DFT results

Calculations on the S_C–B_C pair in 4H-SiC (space group P63mc) (4H polytype, charge 0, spin 1/2, on the hexagonal site of C and the quasi-cubic site of C, about C1 symmetry, nucleus: C with 4 Si at 1.84 to 1.89 Å, 1.84 Å from the atom with the most spin) with HSE06 (remark: probably depends on the cell's size) yield a ¹³C isotropic hyperfine parameter a_iso of 38.3 MHz, a b(¹³C) (where A∥ = a + 2b) of 0.66 MHz, a net spin within the atom's Voronoi cell of 0.027 electrons and a PAW-sphere s spin population of the atom of 0.005 electrons.
With r²SCAN on HSE06 geometries, we obtain for the V_C–Si_C pair in cubic diamond (C) (charge +1, spin 1/2, about C2h symmetry, nucleus: C with 4 C at 1.53 to 1.54 Å, 4.44 Å from the atom with the most spin, mean of 4 alike) (remark: in a test radical the isotropic part was over 25% off the all-electron value) a ¹³C isotropic hyperfine parameter a_iso of 3.23 MHz and a b(¹³C) (where A∥ = a + 2b) of 0.92 MHz.